Computed values

Q: What does LC-ωPBE-D3(BJ)/SMD//B3LYP-D4 with no outer waters give for the aqueous equilibrium [Zr(OH)2(H2O)6]²⁺ + H4SiO4 ⇌ [Zr(H3SiO4)(OH)(H2O)6]²⁺ + H2O (ligand, in any protonation state: silicate) (remark: not checked against measurements, and ωB97M-V/SMD's mean absolute error on binding constants is 8.1 log units)?
A: The log10 of the equilibrium constant at 25 °C is 2.8.